| formula | symmetry | case | method | remark | result |
|---|---|---|---|---|---|
| Cl-terminated m-HfO₂(1̄11) (9.2 Cl nm⁻²) | - | top Hf atom (originally bonded to 4 O and 3 Cl) carrying 1 CH3CN, in-plane supercell area: 1.31 nm2 | r2SCAN+rVV10 | includes the strain of a crowded layer | Bader charge of the Hf atom 2.52 e; net Bader charge of all ligands 0.07 e; outward movement of the Hf atom 3.75 Å; smallest bond length linking the hafnium atom to the surface 2.43 Å; residual coordination number of the Hf atom to the surface 3 |
| gas-phase reaction Zn(C2H5)(dmap) → Zn(C2H5)(CH3) + CH3N(CH3)CH2CHO | - | dmap: 1-dimethylamino-2-propoxide | r2SCAN-D4//PBE0-D3(BJ) | the same calculation in ωB97M-V missed its lab check on main-group barriers | enthalpy of activation at 298 K for a single step 182.6 kJ/mol |
| H₂O on Si(111) whose top Si atoms each carry one CH₃ | - | molecular adsorbate, areal density 0.87 nm⁻² | r2SCAN+rVV10 | not checked against measurements | adsorption energy (negative if bound) -0.13 eV |
| reaction CNH2* → NH2* + C* on Si-terminated ZrSi2(021) (axes c < a < b) | - | - | r2SCAN+rVV10//rev-vdW-DF2 | not checked against measurements | ΔEr (each adsorbed species calculated separately) -1.92 eV |
| wurtzite GaN | P6₃mc, no. 186 | B interstitial (Bᵢ), net charge +3 e | r2SCAN meta-GGA | - | B–N distance to the 3 nearest N neighbors 1.50 Å; force constant k of the B–N stretch (3 nearest N atoms) 13.4 eV/Å²; B–Ga distance to the 3 nearest Ga neighbors 2.26 Å; force constant k of the B–Ga stretch (3 nearest Ga atoms) 7.2 eV/Å² |
| glassy InGaZnO₄ | - | In atom (bonded to 5 O; 3.81 Å from the defect) at an O vacancy (charge +2; the missing O was bonded to 1 Ga and 2 Zn; nearest metals Zn at 2.0 Å, Zn at 2.0 Å, Ga at 2.6 Å, Ga at 2.9 Å and In at 3.7 Å) | r2SCAN meta-GGA | such values missed their lab check, which had only other elements; a learned potential made the glass; includes a lasting rearrangement of the glass; the sign means little, as η is near 1 | QCC C_Q for In-115 237 MHz; ηQ 0.95 |
| gaseous SiCl2(OMe2) | - | name: dichloro(dimethyl ether)silicon | ωB97X-D3(BJ) | - | zero-point energy 2.348 eV |
| pristine molybdenum (211) surface | - | recoil ejection of Mo from the surface, outermost Mo atom (8 Mo–Mo bonds to the surface) given a recoil energy of 7.444 eV along the outward normal, 0.97 nm² cell, 0 K, single trajectory | r2SCAN molecular dynamics | - | potential energy change at 14.89 fs 1.33 eV; potential energy change at 28.43 fs 2.69 eV; potential energy change at 47.36 fs 3.96 eV; potential energy change at 69.83 fs 4.99 eV; potential energy change at 92.15 fs 5.70 eV; potential energy change at 124.73 fs 6.26 eV |
| pristine tungsten (110) substrate | - | Si atom (in SiH; bonded to H, and to 4 W of the surface) of reacted SiH2Cl2 (split into SiH2 (on W) and 2 × Cl (on W)), coverage = 0.88/nm2 | r2SCAN on r2SCAN+rVV10 geometries | other products may be lower | net Bader charge of the silicon atom in the ground state 0.76 e; Bader atomic charge q(Si) in the core-hole final state, hole charge counted -0.10 e; increase in the adsorbate's Bader electron population with the core hole (an overestimate of the charge transfer) 1.54 |
| pristine rhodium (111) substrate | - | Nb atom (bonded to 5 Cl, and to 3 Rh of the surface) of intact adsorbed NbCl5, coverage = 1.01/nm2 | PBEsol ΔSCF on r2SCAN+rVV10 geometries | its lab check passed, but had no case like this; its calibration, in a metal, may not carry over; at best metastable, as a reacted form is lower; less sure for a transition metal in a compound | binding energy Eb of the niobium 3d5/2 level with respect to the Fermi energy after calibration to one experimental line 204.40 eV |
| freestanding (101)-oriented ZrO₂ thin film 8 cation layers thick, cut from the ferroelectric orthorhombic Pca2_1 phase | - | polar c axis, 3 O replaced by NH per 37 Å² cell on each surface, faces labeled by the as-cut polarization | r2SCAN+rVV10 | not checked against measurements; the film left that phase as it relaxed, and what it became depends on the search | percent change in the distance between cation planes 1 and 2 with respect to the bulk (counting from the positively polarized surface) -16.5 %; percent change in the distance between cation planes 2 and 3 with respect to the bulk (counting from the positively polarized surface) 9.9 %; percent change in the distance between cation planes 3 and 4 with respect to the bulk (counting from the positively polarized surface) -8.9 %; percent change in the distance between cation planes 4 and 5 with respect to the bulk (counting from the positively polarized surface) 10.0 %; percent change in the distance between cation planes 5 and 6 with respect to the bulk (counting from the positively polarized surface) -8.9 %; percent change in the distance between cation planes 6 and 7 with respect to the bulk (counting from the positively polarized surface) 9.9 % |
| pyridine adsorbed on bare NiSi(010), in the setting Pnma, whose b is the shortest axis | - | coverage 0.89 per nm², intact | vdW-DF2 | not checked against measurements; the thin slab distorts; the surface is metastable, as it has a lower form | adsorption energy (negative if bound) -0.63 eV |